Simulation summary

crystal	space group	theory	computed band-gap energy [eV]
monoclinic Cu2HgSiSe3S	Cm, monoclinic	HSE06 hybrid DFT	1.10